Calculated properties

r2SCAN+DMFT at 600 K with no U on the anions predicts that BiNi2ScO6 (space group R3) (double counting: following, bands: r2scan, kelvin: 600, wavelength: 633) has a reflectance at 633 nm by DMFT of 19 %, an absorption coefficient at 633 nm by DMFT of 4.6 per μm, a photon energy at which an insulator's absorption reaches 5 per μm by DMFT of 1.3 eV and a solar absorptance of an insulator's 200 nm film by DMFT of 64 %.
r2SCAN+DMFT at 600 K with no U on the anions gives V2WO6 (space group P42/mnm) (double counting: following, bands: r2scan, kelvin: 600, wavelength: 633) a reflectance at 633 nm by DMFT of 19 %, an absorption coefficient at 633 nm by DMFT of 11.1 per μm, a photon energy at which an insulator's absorption reaches 5 per μm by DMFT of 0.6 eV and a solar absorptance of a 200 nm film by DMFT of 86 %.
r2SCAN+DMFT at 600 K with no U on the anions predicts that Ni2O3 (space group R-3) (double counting: following, bands: r2scan, kelvin: 600, wavelength: 633) has a reflectance at 633 nm by DMFT of 38 %, an absorption coefficient at 633 nm by DMFT of 36.2 per μm, a photon energy at which an insulator's absorption reaches 5 per μm by DMFT of 0.6 eV and a solar absorptance of a 200 nm film by DMFT of 97 %.
r2SCAN+DMFT at 600 K with no U on the anions predicts that Ti2Nb4V4O11 (space group C2/m) (double counting: following, bands: r2scan, kelvin: 600, wavelength: 633) has a reflectance at 633 nm by DMFT of 38 %, an absorption coefficient at 633 nm by DMFT of 28.9 per μm, a photon energy at which an insulator's absorption reaches 5 per μm by DMFT of 1.1 eV and a solar absorptance of an insulator's 200 nm film by DMFT of 85 %.
r2SCAN+DMFT at 600 K with no U on the anions and a fixed double counting gives LiPdCrO4 (space group Imma) (double counting: fixed, bands: r2scan, kelvin: 600, wavelength: 633) a reflectance at 633 nm by DMFT of 24 %, an absorption coefficient at 633 nm by DMFT of 12.4 per μm, a photon energy at which an insulator's absorption reaches 5 per μm by DMFT of 1.3 eV and a solar absorptance of an insulator's 200 nm film by DMFT of 72 %.
r2SCAN+DMFT at 600 K with no U on the anions gives NbVO4 (space group P-421m) (double counting: following, bands: r2scan, kelvin: 600, wavelength: 633) a reflectance at 633 nm by DMFT of 20 % and an absorption coefficient at 633 nm by DMFT of 7.4 per μm.
r2SCAN+DMFT at 600 K with no U on the anions gives NiScO3 (space group P21/c) (double counting: following, bands: r2scan, kelvin: 600, wavelength: 633) a reflectance at 633 nm by DMFT of 22 %, an absorption coefficient at 633 nm by DMFT of 15.0 per μm, a photon energy at which an insulator's absorption reaches 5 per μm by DMFT of 0.7 eV and a solar absorptance of an insulator's 200 nm film by DMFT of 92 %.
r2SCAN+DMFT at 600 K with no U on the anions and a fixed double counting gives inverse spinel NiMn2O4 (space group P4122) (double counting: fixed, bands: r2scan, kelvin: 600, wavelength: 633) a reflectance at 633 nm by DMFT of 25 %, an absorption coefficient at 633 nm by DMFT of 15.4 per μm, a photon energy at which an insulator's absorption reaches 5 per μm by DMFT of 0.8 eV and a solar absorptance of an insulator's 200 nm film by DMFT of 86 %.